titanium dioxide (space group Pca21), at 6 GPa
functional: DFT-PBE
ΔH relative to the CaF₂-type structure: -239.2 meV per atom